Crystal  Space group  Case  Functional  Result
Ba$_{3}$As$_{2}$P$_{4}$N$_{8}$O$_{6}$  P$\bar{1}$, no. 2  +2.4% uniaxial strain along [001], other dimensions held  PBEsol  lowest optical phonon at the zone centre (negative if imaginary) 47.26 cm⁻¹; mean electronic relative permittivity 4.019; long-wavelength refractive index (mean over directions) 2.005
Cd$_{3}$HgS$_{2}$Se$_{2}$  R3m, no. 160  -  PET-OMat-S (machine-learned potential)  lowest optical phonon at the zone centre (negative if imaginary) 23.27 cm⁻¹
TiGeO4  C2221  -  MACE-MPA-0 (machine-learned potential)  volume 19.9 Å³/atom
Cs$_{2}$KAl$_{3}$Bi$_{3}$H$_{3}$  R3, no. 146  -  r2SCAN  electron effective mass 0.08 m_e